First-principles data

BaGa2O4 (Fd-3m) by HSE06 → computed bandgap energy 3.07 eV
Ba$_{2}$MgCdAu$_{4}$Zn$_{2}$ (#21) by HSE06 → computed bandgap energy 0.00 eV